| compound | case | method | remark | initial-state Ga 1s core-level shift (CLS) from the mean Ga binding energy in the defect-free film [eV] | initial-state gallium 1s core-electron binding energy minus that of the same atom without the defect [eV] |
|---|---|---|---|---|---|
| amorphous InGaZnO4 | Ga atom (bonded to 4 O; 2.33 Å from the defect) at interstitial H (charge +1; as a hydroxyl; nearest metals Ga at 2.3 Å, Zn at 2.5 Å, Zn at 2.5 Å, In at 2.6 Å and Zn at 2.7 Å) | r2SCAN meta-GGA | not checked against measurements; a learned potential made the glass; without the cell's charged background, about 0.2 eV higher per unit of positive charge; with the core hole its sign may differ | 0.16 | 0.15 |